compound, space group, system, method, remark, result, experimental value
BaRhO6Br, "P312, trigonal", -, EV93, -, CBM effective mass 2.12 m0, -
Cr6CSe2, "C2/m, monoclinic", -, PET-OMat-S (machine-learned potential), -, isotropic shear modulus μ (Hill approximation) 29.68 GPa; VRH Young's modulus 81.61 GPa; ν (Hill average) 0.375; longitudinal sound velocity vl (polycrystalline) 4.572 km s⁻¹; vt (polycrystal) 2.046 km s⁻¹; θD from elastic constants 295.8 K, -
CrFCl2, Immm, -, TM, -, largest local spin magnetic moment μ_spin 2.836 μB, -
Ti2Co3Ag2, "R3m, rhombohedral", -, DFT-r2SCAN, -, calculated VBM–CBM gap 0.00 eV, -
IrCu5, "R32, rhombohedral", -, OFR2, -, V/N 12.0 Å³ per atom, -
C10H24P2O4, C2/m, +1% uniaxial strain along [001], rVV10, -, E_strained − E_unstrained 0.030 meV per atom; applied uniaxial stress (σ > 0 for tension) 0.053 GPa, -
Eu2CdAsSb, Cmc21, -, PET-OMat-S (machine-learned potential), -, V/N 30.1 Å³ per atom, -
CaZnBiSb, "I4/mmm, tetragonal", +0.5% biaxial strain in the (100) plane, DFT-PBEsol, -, average DOS within approximately ±0.2 eV of the Fermi level 0.208 states/eV per atom; E_strained − E_unstrained 0.093 meV per atom; avg. in-plane stress (+ = tension) 0.218 GPa, -
U3Os2NiAl3, "P-62m, hexagonal", -, DFT-r2SCAN, -, total magnetic moment per atom 0.65 Bohr magnetons per atom, -
4H-zinc monosulfide, -, -0.5% biaxial strain in the (11-20) plane, evGW@r²SCAN, -, calculated lowest direct band-gap energy E_dir 4.009 eV; median optical excitation energy 8.194 eV, "unstrained ZnS (4H, P63mc): band gap 3.85 eV"
ordered Ga0.6Al0.4As, "I-4m2, tetragonal", +1.5% uniaxial strain along [100], DFT-HSE06, "doubtful: the k-mesh, or the interpolation on it, may be too coarse", calculated lowest direct band-gap energy E_dir 1.713 eV, "Ga0.6Al0.4As (alloy, F-43m): band gap 1.92 eV (film, 296 K, band-edge photoluminescence peak energy, composition by AES)"
Cs2CrF5, "P4/mmm, tetragonal", -, DFT-PBEsol, -, V/N 20.9 Å³ per atom, -
CsLiOsO4, "I-4, tetragonal", -, MACE-MPA-0 (machine-learned potential), -, bulk modulus B0 24 GPa, -
LaIrPtSi2, "P4/nmm, tetragonal", -, DFT-HSE06, -, V/N 17.7 Å³ per atom, -
Ag6ZnGa, "P4/mmm, tetragonal", -, DFT (LDA), -, average DOS within approximately ±0.2 eV of the Fermi level 0.303 states/eV per atom, -
FeCu2, "P2_1/m, monoclinic", -, DFT-PBEsol, not the ground state, average DOS within approximately ±0.4 eV of the Fermi level 1.081 states/eV per atom; largest local spin magnetic moment μ_spin 2.454 μB, -
C13H10N4Te5, "C2, monoclinic", -, HSE06+D3(BJ), -, calculated lowest direct band-gap energy E_dir 2.008 eV; harmonic average of the effective mass of holes over crystal directions 1.182 m0, -
Hf2PtNiGe2, "R3m, rhombohedral", -, DFT-PBEsol, doubtful: two programs disagree under PBEsol, CBM effective mass 0.73 m0, -
SrLaGa8, "C2/m, monoclinic", -, DFT-r2SCAN, -, V/N 20.7 Å³ per atom, -
Cd2Pt6Si, "C2/m, monoclinic", -, DFT-HSE06, doubtful, average DOS within approximately ±0.2 eV of the Fermi level 0.344 states/eV per atom, -
CdHgZn4Se6, "P3m1, trigonal", -, MACE-MPA-0+D3(BJ) (machine-learned potential), -, C44 13.86 GPa; ν (Hill average) 0.359; longitudinal sound velocity vl (polycrystalline) 3.765 km s⁻¹; vt (polycrystal) 1.764 km s⁻¹; θD from elastic constants 202.6 K, -
MgCo4In3, P4/mmm, -, DFT-HSE06, -, V/N 14.2 Å³ per atom, -
CdPbSeTe, P4/nmm, -, PET-MAD-S 1.6 (machine-learned potential), -, V/N 29.7 Å³ per atom, -
Sc2FeAl4Ga2, "I4/mmm, tetragonal", on the lattice of Sc2FeAl4Si2, HSEsol, -, average DOS within approximately ±0.2 eV of the Fermi level 0.319 states/eV per atom, -